DFT results

Task: estimate the B2GP-PLYP-D3(BJ)//ωB97X-D3(BJ) result for dissociative electron attachment to gas-phase La(CF3)2 forming CF3⁻ and La(CF3) (remark: not checked against measurements; the neutral has a lower form).
Answer: thermochemical threshold energy at 0 K 1.69 eV

Q: What does CCSD(T)//ωB97X-D3(BJ) give for the gas-phase dissociative ionization e⁻ + TaOCl3 → TaCl3⁺ + O + 2 e⁻ (remark: not checked against measurements)?
A: The thermochemical threshold energy at 0 K is 15.77 eV.

Task: estimate the CCSD(T)//ωB97X-D3(BJ) result for Ge(NH2)2⁺ formation from gas-phase GeCl(NH2)2 (e⁻ + GeCl(NH2)2 → Ge(NH2)2⁺ + Cl + 2e⁻) (remark: not checked against measurements).
Answer: thermochemical threshold energy at 0 K 10.69 eV

Task: estimate the PBE0-D3(BJ)//ωB97X-D3(BJ) result for the gas-phase dissociative electron attachment e⁻ + Me2C=CH2 → CH3C(CH2)2⁻ + H (parent molecule: isobutene) (remark: not checked against measurements).
Answer: thermochemical threshold energy at 0 K 3.19 eV

Task: estimate the PBE0-D3(BJ)//ωB97X-D3(BJ) result for the process BrNO(g) + e⁻ → NO(g) + Br⁺(g) + 2e⁻ (remark: not checked against measurements).
Answer: thermochemical threshold energy at 0 K 12.99 eV

Task: estimate the PBE0-D3(BJ)//ωB97X-D3(BJ) result for the gas-phase ion-pair process e⁻ + Ta(SiCl3)Cl4 → TaCl4⁺ + SiCl3⁻ + e⁻ (remark: not checked against measurements).
Answer: thermochemical threshold energy at 0 K 6.28 eV

Q: What does PBE0-D3(BJ)//ωB97X-D3(BJ) give for the gas-phase dissociative electron attachment e⁻ + AlCl3(NHMe2) → AlCl3⁻ + HNMe2 (remark: not checked against measurements)?
A: The thermochemical threshold energy at 0 K is 0.41 eV.

Q: What does r²SCAN-D4//ωB97X-D3(BJ) give for the gas-phase dissociative electron attachment e⁻ + GeHFCl2 → GeFCl2 + H⁻ (remark: not checked against measurements)?
A: The thermochemical threshold energy at 0 K is 2.57 eV.

Task: estimate the CCSD(T)//ωB97X-D3(BJ) result for the reaction GeClI(g) + e⁻ → GeI(g) + Cl⁻(g) (remark: not checked against measurements).
Answer: thermochemical threshold energy at 0 K 0.36 eV

Q: What does r²SCAN-D4//ωB97X-D3(BJ) give for the gas-phase dissociative electron attachment e⁻ + Zn(tBu) → Zn + tBu⁻ (remark: not checked against measurements)?
A: The thermochemical threshold energy at 0 K is 0.50 eV.

Task: estimate the ωB97M-V//ωB97X-D3(BJ) result for the reaction GeHCl2(g) + e⁻ → GeCl2⁻(g) + H(g) (remark: not checked against measurements).
Answer: thermochemical threshold energy at 0 K -0.19 eV

Task: estimate the r²SCAN-D4//ωB97X-D3(BJ) result for the gas-phase ion-pair dissociation e⁻ + LaI3 → LaI2⁺ + I⁻ + e⁻ (remark: not checked against measurements).
Answer: thermochemical threshold energy at 0 K 6.78 eV